compound; space group; case; experiment; theory; remark; result
cobalt carbodiimide; P63/mmc, hexagonal; V_N⁰, 32-atom supercell; -; HSE06 hybrid DFT; doubtful; "net spin magnetic moment per cell 9 Bohr magnetons; max. atomic spin moment m_s 2.224 Bohr magnetons"
NbWMo2Se8; Cm; neutral Se vacancy (site 2 of 8), 24-atom cell; -; GFN1-xTB (tight binding); doubtful: the cells may differ in a second way, such as a distortion that only some of them made, so their differences needn't come from the stated change; near-Fermi-level density of states (DOS, window half-width ≈ 0.4 eV) 0.494 states/eV per atom
(100) Hf2WSi2 surface; P4/mbm, tetragonal; d_slab = 6.6 Å; -; GGA-PBEsol; -; near-Fermi-level density of states (DOS, window half-width ≈ 0.2 eV) 0.907 states/eV per atom
YSc2In3Te6; C2/m; I substituting for Te (site 1 of 2), 1 in 18; -; optB88-vdW; doubtful: it includes the strain energy of another functional's geometry; substitutional energy 0.08 eV
ordered CsAl0.25Ga0.75H2; Cm, monoclinic; -; -; GGA-PBEsol; doubtful; electron band mass 0.27 m_0
Sr2ScAu4Ga3; P-4m2, tetragonal; Sc_Ga⁰ (4-fold site), 30-atom supercell, elemental reference states; -; r2SCAN meta-GGA; -; defect formation enthalpy ΔH_f 0.44 eV
germanium phosphide; -; V_P⁰ in a sheet, P-rich limit, 48-atom supercell; -; HSE06 hybrid DFT; doubtful: it includes the strain energy of another functional's geometry; defect formation enthalpy ΔH_f 2.61 eV
Zr2RuRh; Amm2, orthorhombic; -; -; DFT-LDA; -; near-Fermi-level density of states (DOS, window half-width ≈ 0.4 eV) 0.527 states/eV per atom
ScAu; Pm-3m; -; -; HSE03; -; near-Fermi-level density of states (DOS, window half-width ≈ 0.4 eV) 0.551 states/eV per atom
Ag2PdF4; -; (010)-oriented slab, ~9 Å thick, indexed on the ordered crystal's axes, outermost F replaced by H; -; HSE06 hybrid DFT; -; electron affinity 4.23 eV
VSe2H; R3m, rhombohedral; isolated sheet, 1-layer-thick film; -; DFT-LDA; doubtful: it includes the strain energy of another functional's geometry; formation energy -0.62 eV/atom
(110) Zr2CoGa surface; P21/m, monoclinic; d_slab = 9.1 Å; -; MVS; -; WF 4.57 eV
Ru2PtCuAl2; Cmmm; neutral Ru-on-Cu antisite, 24-atom cell, from the pure elements; -; GGA-PBEsol; -; defect formation enthalpy ΔH_f 0.54 eV
Fe7Pt6Pd; P4/mmm; -; -; r2SCAN meta-GGA; -; "near-Fermi-level density of states (DOS, window half-width ≈ 0.4 eV) 0.599 states/eV per atom; near-E_F spin polarization -51.92 %; max. atomic spin moment m_s 3.198 Bohr magnetons"
Ir3Co; Pmmm; -; -; r2SCAN meta-GGA; -; "near-Fermi-level density of states (DOS, window half-width ≈ 0.4 eV) 0.957 states/eV per atom; near-E_F spin polarization -10.17 %; max. atomic spin moment m_s 1.870 Bohr magnetons"
Sr2Pd4CuSi3; P-4m2, tetragonal; Cu_Si⁰ (5-fold site), 30-atom supercell; -; GGA-PBEsol; -; near-Fermi-level density of states (DOS, window half-width ≈ 0.4 eV) 0.494 states/eV per atom
LaTaGe; P4/nmm, tetragonal; Si_Ge, 1 in every 8 substituted; -; r2SCAN+SOC; -; near-Fermi-level density of states (DOS, window half-width ≈ 0.4 eV) 0.694 states/eV per atom
TiPt2S5Se; P3m1, trigonal; -; -; r2SCAN+D3(BJ); -; formation energy -0.83 eV/atom
Nb6C3N; R3, rhombohedral; V_Nb⁰ (site 1 of 2), 40-atom supercell; -; DFT-LDA; -; near-Fermi-level density of states (DOS, window half-width ≈ 0.4 eV) 0.460 states/eV per atom
L11 PtCu; R-3m; -; a = 2.7, c = 12.9 Å (L1_1 (rhombohedral, ordered)); r2SCAN meta-GGA; -; "a-axis lattice constant 10.90 angstrom; unit-cell parameter c 12.70 angstrom"
clinopyroxene NaInGe2O6; -; N_O (2-fold site), 1 in every 24 substituted; -; r2SCAN meta-GGA; -; net spin magnetic moment per cell 1 Bohr magnetons
CaPtSiGe2; I4mm, tetragonal; -; -; MVS; -; near-Fermi-level density of states (DOS, window half-width ≈ 0.2 eV) 0.298 states/eV per atom
(110) Fe4Ir surface; I4/m, tetragonal; d_slab = 4.6 Å; -; r2SCAN meta-GGA; -; WF 3.94 eV
(11-20) K4BeP2 surface; R-3m, rhombohedral; d_slab = 5.5 Å; -; r2SCAN+D3(BJ)-ATM; -; surface energy per unit area 0.34 J/m^2
BiSbSTe2; -; isolated sheet; -; r2SCAN meta-GGA; -; formation energy -0.25 eV/atom
La3RhIn3Si2; P31m, trigonal; In_La⁰, 27-atom supercell; -; HSE06 hybrid DFT; doubtful: the average over energy may be far from the value at the Fermi level itself, and can even change the other way; near-Fermi-level density of states (DOS, window half-width ≈ 0.4 eV) 0.303 states/eV per atom
SmCoSb2; P4/nmm; -; -; PBEsol+SOC; -; "near-Fermi-level density of states (DOS, window half-width ≈ 0.2 eV) 2.527 states/eV per atom; max. atomic spin moment m_s 5.334 Bohr magnetons; largest single-atom μ_orb (magnitude) 1.920 Bohr magnetons"
Mg4RhAu2Ag; R-3m; -; -; HSE06 hybrid DFT; -; calculated band gap 0.00 eV
(11-20) YNi2CuGa4 surface; R-3m, rhombohedral; d_slab = 4.1 Å; -; r2SCAN meta-GGA; -; surface energy per unit area 1.29 J/m^2
MgYSn2; I-42m; -; -; HSE06 hybrid DFT; -; near-Fermi-level density of states (DOS, window half-width ≈ 0.4 eV) 0.211 states/eV per atom
(001) VAl12 surface; Im-3, cubic; d_slab = 7.5 Å; -; DFT-LDA; doubtful; near-Fermi-level density of states (DOS, window half-width ≈ 0.2 eV) 0.479 states/eV per atom
cubic barium disilicide; -; Mg_Si, 1 in every 16 substituted; -; optB88-vdW; doubtful: it includes the strain energy of another functional's geometry; substitutional energy 0.31 eV